First-principles data

Calculations on NbTaMg₄N₆ (Cm, monoclinic) (biaxial ε∥ = +0.8%, (100) plane) with PBEsol yield an elastic strain energy of 0.807 meV atom⁻¹ and a mean biaxial stress (tension positive) of 1.240 GPa.
Calculations on AlY₂N₃ (Immm, orthorhombic) ((010)-plane biaxial strain: +2.4%, cell clamped out of plane) with optB86b-vdW yield an elastic strain energy of 18.00 meV atom⁻¹ and a mean biaxial stress (tension positive) of 9.233 GPa.